First-principles data

GGA-PBEsol predicts that Sr2AuBiO6 [C2/m] (-0.8% biaxial strain in the (010) plane) has a lowest optical phonon at the zone centre (negative if imaginary) of 70.20 cm⁻¹, a mean electronic relative permittivity of 5.522 and a long-wavelength refractive index (mean over directions) of 2.350.

PET-OMat-S (machine-learned potential) predicts that PbGe2Si5 [P3m1] has an energy of formation of 0.16 eV per atom.

PET-OMAD-S (machine-learned potential) gives In2Al5As6Bi [R3m] a shear modulus (Hill average) of 25.88 GPa, a Young's modulus (Hill average) of 67.62 GPa, an elastic constant C11 of 95.21 GPa, an elastic constant C12 of 41.93 GPa, an elastic constant C13 of 34.53 GPa and an elastic constant C33 of 112.4 GPa.

r2SCAN meta-GGA gives SrZn2GaGe [I4mm] a density of states within about 0.2 eV of the Fermi level of 0.229 states/eV per atom, a Drude plasma energy (mean over directions) of 4.931 eV, a Drude plasma energy (in the basal plane) of 5.469 eV, a Drude plasma energy (along c) of 3.622 eV, a resistivity times mean free path, ρλ (mean over directions) of 18.88 10⁻¹⁶ Ω m² and a resistivity times mean free path, ρλ (in the basal plane) of 15.75 10⁻¹⁶ Ω m².

PBEsol+SOC predicts that MnHfF6 [R-3] has a largest spin moment on one atom of 4.580 μB and a largest orbital moment on one atom, in size of 0.004 μB.

DFT-LDA predicts that TaCoNi [Imma] (remark: doubtful: it includes the strain energy of another functional's geometry) has an energy of mixing from TaCo2 and TaNi2 in the Fd-3m structure of -27.21 meV/atom.

PET-OMat-S (machine-learned potential) predicts that IrPtSi2 [Pmc21] has a bulk modulus of 196 GPa.

r2SCAN-L predicts that lutetium(III) selenide [C2/c] has a volume of 27.0 Å³ per atom.

r2SCAN meta-GGA gives InGaB4N6 [Cm] (remark: without LO-TO splitting) a top optical phonon of 1323 cm⁻¹.

HSE06 hybrid DFT gives CaMnF6 [R-3] (-3% uniaxial strain parallel to [0001]) (remark: without LO-TO splitting) a top optical phonon of 657 cm⁻¹.

SevenNet-0 (machine-learned potential) predicts that Zr4TiNbN6 [P3m1] has a bulk modulus of 263 GPa.

GGA-PBEsol gives Cr3Si-type Mo3Al an electron-phonon coupling constant λ of 0.291 and an electrons' mean free path at 300 K of 7.983 nm.